Simulation summary

Formula & Symmetry & Case & Method & net magnetization [Bohr magnetons per atom] \\
\hline
Ag$_{2}$Sb$_{2}$MnSe$_{6}$ & C2/m & same cell size and shape as Ag$_{2}$Sb$_{2}$MnS$_{6}$ & DFT (LDA) & 0.3 \\
MnSb$_{4}$Se$_{7}$ & C2/m & spin-parallel state & LDA+U & 0.4 \\